Simulation summary

| compound | case | method | remark | a_iso(¹¹⁵In) [MHz] | ¹¹⁵In A-tensor principal value (smallest by absolute value) [MHz] | principal ¹¹⁵In hyperfine coupling constant of intermediate magnitude [MHz] | strongest principal hyperfine coupling to the indium-115 nucleus [MHz] |
|---|---|---|---|---|---|---|---|
| amorphous In-Ga-Zn-O (In:Ga:Zn = 1:1:2) | In atom (neighbours O at 2.11, 2.11, 2.11 and 2.17 Å; nearest metal Zn at 3.07 Å; 2.05 Å from the defect) with the most spin in its sphere at an O vacancy (charge +1; the missing O was bonded to 1 In, 1 Ga and 2 Zn; nearest metals Zn at 1.8 Å, In at 2.0 Å, Zn at 2.3 Å, Ga at 2.5 Å and Zn at 3.2 Å) | HSE06 on r²SCAN geometries | not checked against measurements; a learned potential made the glass; it may ionize in a larger cell; this method's Ga and In couplings were 30 to 70% too small in two measured radicals; the isotropic part lacks core polarization; this form is never the stable one in HSE06 | 2628 | 2569 | 2573 | 2742 |
| amorphous In-Ga-Zn-O (In:Ga:Zn = 1:1:4) | In atom (neighbours O at 2.13, 2.22, 2.22 and 2.25 Å; H at 1.95 Å; nearest metal Zn at 3.15 Å; 1.95 Å from the defect) at an O vacancy holding one H (charge 0; as H on metal; the missing O was bonded to 2 In and 2 Zn; nearest metals In at 1.9 Å, In at 2.2 Å, Zn at 2.3 Å, Zn at 2.5 Å and In at 3.5 Å) | LAK on r²SCAN geometries | not checked against measurements; a learned potential made the glass; it may ionize in a larger cell; the isotropic part lacks core polarization; this form is never the stable one in HSE06 | 945 | 890 | 891 | 1054 |
| amorphous In-Ga-O with In:Ga = 2:1 | In atom (neighbours O at 2.12, 2.18, 2.26, 2.27, 2.31 and 2.37 Å; nearest metal In at 3.26 Å; 5.87 Å from the defect) at an O vacancy holding one H (charge 0; as H on metal; the missing O was bonded to 2 In and 1 Ga; nearest metals Ga at 1.9 Å, In at 2.2 Å, In at 2.3 Å, In at 3.4 Å and In at 3.5 Å) | LAK on r²SCAN geometries | not checked against measurements; a learned potential made the glass; the isotropic part lacks core polarization; this form is never the stable one in HSE06 | 38.8 | 38.0 | 38.0 | 40.3 |
| InGaZnO₄ in the amorphous state | In atom (neighbours O at 2.06, 2.10, 2.18, 2.22 and 2.26 Å; nearest metal Zn at 3.11 Å; 4.61 Å from the defect) at an O vacancy (charge +1; the missing O was bonded to 3 In and 1 Zn; nearest metals Zn at 1.8 Å, In at 2.0 Å, In at 2.3 Å, In at 2.5 Å and Ga at 3.6 Å) | LAK on r²SCAN geometries | not checked against measurements; a learned potential made the glass; the isotropic part lacks core polarization; this form is never the stable one in HSE06 | 133 | 129 | 130 | 139 |
| amorphous In-Ga-Zn-O (In:Ga:Zn = 5:1:6) | In atom (neighbours O at 2.11, 2.16, 2.18, 2.23, 2.31 and 2.36 Å; nearest metal Zn at 2.95 Å; 4.38 Å from the defect) at an O vacancy (charge +1; the missing O was bonded to 1 In, 1 Ga and 1 Zn; nearest metals Ga at 1.8 Å, Zn at 2.1 Å, In at 2.4 Å, Zn at 3.3 Å and Zn at 3.8 Å) | HSE06 on r²SCAN geometries | not checked against measurements; a learned potential made the glass; it may ionize in a larger cell; this method's Ga and In couplings were 30 to 70% too small in two measured radicals; the isotropic part lacks core polarization; this form is never the stable one in HSE06 | 54.7 | 53.8 | 54.0 | 56.5 |
| amorphous In-Ga-Zn-O (In:Ga:Zn = 1:3:6) | In atom (neighbours O at 2.12, 2.13, 2.18, 2.24, 2.25 and 2.33 Å; nearest metal Zn at 2.94 Å; 4.27 Å from the defect) at an O vacancy (charge +1; the missing O was bonded to 1 Ga and 3 Zn; nearest metals Ga at 1.7 Å, Zn at 2.1 Å, Zn at 2.4 Å, Zn at 2.7 Å and Zn at 3.3 Å) | r2SCAN meta-GGA | not checked against measurements; a learned potential made the glass; this method's Ga and In couplings were 30 to 70% too small in two measured radicals; the isotropic part lacks core polarization; this form is never the stable one in HSE06 | 119 | 116 | 117 | 124 |
| amorphous In-Ga-Zn oxide (In:Ga:Zn = 1:2:1) | In atom (neighbours O at 2.16, 2.20, 2.21, 2.24, 2.32 and 2.34 Å; nearest metal Ga at 3.06 Å; 2.68 Å from the defect) at an O vacancy holding one H (charge 0; as H on metal; the missing O was bonded to 1 In and 2 Ga; nearest metals In at 1.7 Å, Ga at 1.8 Å, In at 2.7 Å, Ga at 2.8 Å and Ga at 3.3 Å) | HSE06 on r²SCAN geometries | not checked against measurements; a learned potential made the glass; it may ionize in a larger cell; this method's Ga and In couplings were 30 to 70% too small in two measured radicals; the isotropic part lacks core polarization; this form is never the stable one in HSE06 | 144 | 143 | 143 | 145 |
| amorphous In-Ga-Zn-O (In:Ga:Zn = 2:3:1) | In atom (neighbours O at 2.11, 2.11, 2.13, 2.21, 2.24 and 2.39 Å; nearest metal Ga at 2.87 Å; 4.83 Å from the defect) at an O vacancy (charge +1; the missing O was bonded to 2 In and 2 Ga; nearest metals In at 2.0 Å, In at 2.4 Å, Ga at 2.4 Å, Ga at 2.7 Å and Zn at 3.1 Å) | r2SCAN meta-GGA | not checked against measurements; a learned potential made the glass; it may ionize in a larger cell; this method's Ga and In couplings were 30 to 70% too small in two measured radicals; the isotropic part lacks core polarization; this form is never the stable one in HSE06 | 113 | 112 | 112 | 114 |
| amorphous In-Zn oxide (In:Zn = 2:1) | In atom (neighbours O at 2.08, 2.08, 2.10 and 2.24 Å; nearest metal Zn at 3.18 Å; 1.9 Å from the defect) with the most spin in its sphere at an O vacancy (charge +1; the missing O was bonded to 3 In; nearest metals In at 1.9 Å, In at 2.1 Å, In at 2.2 Å, Zn at 3.5 Å and Zn at 3.6 Å) | r2SCAN meta-GGA | not checked against measurements; a learned potential made the glass; the structure isn't a minimum in HSE06; it may ionize in a larger cell; this method's Ga and In couplings were 30 to 70% too small in two measured radicals; the isotropic part lacks core polarization; this form is never the stable one in HSE06 | 1983 | 1923 | 1928 | 2100 |
| amorphous In-Zn-O with In:Zn = 1:2 | In atom (neighbours O at 2.12, 2.13, 2.13, 2.15 and 2.16 Å; nearest metal Zn at 2.93 Å; 2.58 Å from the defect) at an O vacancy (charge +1; the missing O was bonded to 2 In and 2 Zn; nearest metals Zn at 2.1 Å, Zn at 2.2 Å, In at 2.3 Å, In at 2.6 Å and Zn at 3.3 Å) | r2SCAN meta-GGA | not checked against measurements; a learned potential made the glass; it may ionize in a larger cell; this method's Ga and In couplings were 30 to 70% too small in two measured radicals; the isotropic part lacks core polarization; this form is never the stable one in HSE06 | 67.8 | 66.0 | 66.5 | 70.8 |
| amorphous In-Ga-O with In:Ga = 1:1 | In atom (neighbours O at 2.04, 2.11, 2.18, 2.28 and 2.39 Å; H at 1.95 Å; nearest metal Ga at 2.95 Å; 1.95 Å from the defect) at interstitial H (charge 0; as H on metal; nearest metals In at 1.9 Å, Ga at 2.3 Å, In at 2.5 Å, Ga at 2.9 Å and In at 3.1 Å) | LAK on r²SCAN geometries | a learned potential made the glass; the structure isn't a minimum in HSE06; the isotropic part lacks core polarization; this form is never the stable one in HSE06 | -354 | -285 | -386 | -393 |
| amorphous In-Ga-Zn-O (In:Ga:Zn = 3:1:1) | In atom (neighbours O at 2.09, 2.11, 2.13 and 2.13 Å; nearest metal Ga at 3.39 Å; 2.12 Å from the defect) at an O vacancy (charge +1; the missing O was bonded to 3 In; nearest metals In at 2.1 Å, In at 2.1 Å, In at 2.1 Å, Ga at 3.5 Å and In at 3.8 Å) | LAK on r²SCAN geometries | not checked against measurements; a learned potential made the glass; the isotropic part lacks core polarization; this form is never the stable one in HSE06 | 448 | 421 | 426 | 496 |
| amorphous In-Zn-O with In:Zn = 1:1 | In atom (neighbours O at 2.01, 2.07, 2.11 and 2.14 Å; nearest metal In at 3.14 Å; 2.53 Å from the defect) at an O vacancy (charge +1; the missing O was bonded to 3 In and 1 Zn; nearest metals In at 2.1 Å, In at 2.5 Å, Zn at 2.6 Å, In at 2.9 Å and Zn at 3.4 Å) | HSE06 on r²SCAN geometries | not checked against measurements; a learned potential made the glass; it may ionize in a larger cell; this method's Ga and In couplings were 30 to 70% too small in two measured radicals; the isotropic part lacks core polarization; this form is never the stable one in HSE06 | 267 | 250 | 254 | 297 |
| amorphous In-Ga-Zn-O (In:Ga:Zn = 3:2:1) | In atom (neighbours O at 2.12, 2.14, 2.16, 2.16 and 2.43 Å; nearest metal Ga at 3.06 Å; 2.77 Å from the defect) at an O vacancy holding one H (charge 0; as H on metal; the missing O was bonded to 1 In, 1 Ga and 1 Zn; nearest metals Ga at 1.9 Å, In at 2.0 Å, Zn at 2.3 Å, In at 2.8 Å and Ga at 3.0 Å) | r2SCAN meta-GGA | not checked against measurements; a learned potential made the glass; it may ionize in a larger cell; this method's Ga and In couplings were 30 to 70% too small in two measured radicals; the isotropic part lacks core polarization; this form is never the stable one in HSE06 | 894 | 869 | 873 | 941 |
| amorphous In-Ga-Zn-O (In:Ga:Zn = 4:1:1) | In atom (neighbours O at 2.15, 2.16, 2.18, 2.26, 2.28 and 2.31 Å; nearest metal In at 3.14 Å; 2.4 Å from the defect) at an O vacancy holding one H (charge 0; as H on metal; the missing O was bonded to 1 In and 2 Ga; nearest metals In at 1.9 Å, Zn at 2.0 Å, In at 2.4 Å, In at 2.5 Å and Ga at 3.4 Å) | LAK on r²SCAN geometries | not checked against measurements; a learned potential made the glass; the structure isn't a minimum in HSE06; the isotropic part lacks core polarization; this form is never the stable one in HSE06 | -38.3 | -36.9 | -38.4 | -39.8 |
| amorphous In-Ga-Zn-O (In:Ga:Zn = 1:4:1) | In atom (neighbours O at 2.06, 2.07, 2.10 and 2.13 Å; nearest metal Ga at 3.27 Å; 4.16 Å from the defect) at an O vacancy (charge +1; the missing O was bonded to 1 In, 1 Ga and 1 Zn; nearest metals In at 2.0 Å, Ga at 2.1 Å, Zn at 2.2 Å, Ga at 3.3 Å and Ga at 3.7 Å) | HSE06 on r²SCAN geometries | not checked against measurements; a learned potential made the glass; this method's Ga and In couplings were 30 to 70% too small in two measured radicals; the isotropic part lacks core polarization; this form is never the stable one in HSE06 | 26.4 | 26.0 | 26.1 | 27.1 |
| amorphous In-Ga-Zn-O (In:Ga:Zn = 1:3:2) | In atom (neighbours O at 2.13, 2.16, 2.17 and 2.17 Å; nearest metal Ga at 3.03 Å; 2.0 Å from the defect) with the most spin in its sphere at an O vacancy (charge +1; the missing O was bonded to 2 In and 2 Zn; nearest metals In at 2.0 Å, Zn at 2.1 Å, Zn at 2.3 Å, In at 2.8 Å and Zn at 3.2 Å) | LAK on r²SCAN geometries | not checked against measurements; a learned potential made the glass; the isotropic part lacks core polarization; this form is never the stable one in HSE06 | 3625 | 3544 | 3550 | 3780 |
| amorphous In-Ga-Zn-O (In:Ga:Zn = 2:1:1) | In atom (neighbours O at 2.12, 2.13, 2.21, 2.25, 2.25 and 2.35 Å; nearest metal Zn at 2.87 Å; 4.93 Å from the defect) at an O vacancy (charge +1; the missing O was bonded to 1 In, 1 Ga and 1 Zn; nearest metals Ga at 1.8 Å, In at 2.3 Å, Zn at 2.6 Å, Ga at 3.4 Å and Zn at 3.5 Å) | r2SCAN meta-GGA | not checked against measurements; a learned potential made the glass; it may ionize in a larger cell; this method's Ga and In couplings were 30 to 70% too small in two measured radicals; the isotropic part lacks core polarization; this form is never the stable one in HSE06 | 128 | 125 | 125 | 134 |
| amorphous In-Zn-O with In:Zn = 1:3 | In atom (neighbours O at 2.07, 2.11, 2.12, 2.17 and 2.17 Å; nearest metal Zn at 2.95 Å; 3.2 Å from the defect) at interstitial H (charge 0; as H on metal; nearest metals Zn at 1.9 Å, Zn at 2.2 Å, Zn at 2.7 Å, Zn at 2.7 Å and Zn at 2.9 Å) | r2SCAN meta-GGA | a learned potential made the glass; this method's Ga and In couplings were 30 to 70% too small in two measured radicals; the isotropic part lacks core polarization; this form is never the stable one in HSE06 | -29.5 | -29.0 | -29.1 | -30.4 |
| amorphous In-Ga-O with In:Ga = 1:2 | In atom (neighbours O at 2.05, 2.12, 2.18, 2.21, 2.30 and 2.55 Å; nearest metal Ga at 3.15 Å; 5.31 Å from the defect) at an O vacancy holding one H (charge 0; as H on metal; the missing O was bonded to 1 In and 3 Ga; nearest metals Ga at 2.1 Å, In at 2.1 Å, Ga at 2.3 Å, Ga at 2.4 Å and Ga at 3.3 Å) | LAK on r²SCAN geometries | not checked against measurements; a learned potential made the glass; the isotropic part lacks core polarization; this form is never the stable one in HSE06 | 22.0 | 20.7 | 20.9 | 24.4 |
| amorphous In-Ga-Zn-O (In:Ga:Zn = 4:2:3) | In atom (neighbours O at 2.08, 2.13, 2.15, 2.24 and 2.26 Å; nearest metal Zn at 3.05 Å; 5.62 Å from the defect) at an O vacancy (charge +1; the missing O was bonded to 2 In and 2 Zn; nearest metals In at 2.0 Å, Zn at 2.2 Å, Zn at 2.6 Å, In at 3.2 Å and In at 3.5 Å) | LAK on r²SCAN geometries | not checked against measurements; a learned potential made the glass; it may ionize in a larger cell; the isotropic part lacks core polarization; this form is never the stable one in HSE06 | 320 | 307 | 309 | 343 |
| amorphous In-Ga-Zn-O (In:Ga:Zn = 2:1:2) | In atom (neighbours O at 2.05, 2.13, 2.15, 2.17 and 2.23 Å; nearest metal Ga at 2.89 Å; 2.36 Å from the defect) at an O vacancy (charge +1; the missing O was bonded to 3 In and 1 Ga; nearest metals Ga at 1.8 Å, In at 2.4 Å, In at 2.4 Å, In at 2.5 Å and Ga at 3.6 Å) | LAK on r²SCAN geometries | not checked against measurements; a learned potential made the glass; the isotropic part lacks core polarization; this form is never the stable one in HSE06 | 24.1 | 19.5 | 20.5 | 32.2 |